First-principles data

Compound, Symmetry, Case, Theory, net spin moment [μB/atom]
MnRu₃Ga₂, P-3m1, same cell size and shape as MnNi₃Ga₂, r2SCAN+SOC, 0.40